CuGa<sub>3</sub>P<sub>2</sub>S<sub>2</sub> [P-4m2] | DFT-PBEsol (remark: doubtful) | total (electronic + ionic) dielectric constant: 12.3
Al<sub>2</sub>NP [Pmn2<sub>1</sub>] | PBEsol+D3 | volume: 14.6 A^3/atom